First-principles data

Crystal	System	Functional	Remark	Preferred charge state for a Fermi level at the valence band top of amorphous In2O3 [e]	Stable charge state with the Fermi level at the conduction band minimum of a-In2O3 [e]
V_O + Cl near the interface of a-HfO2 on a-In2O3	1.0 Å from interface 1 on the amorphous HfO2 side	HSE06	one site in one model; shallow levels aren't counted; includes a wider rearrangement of the stack	3	1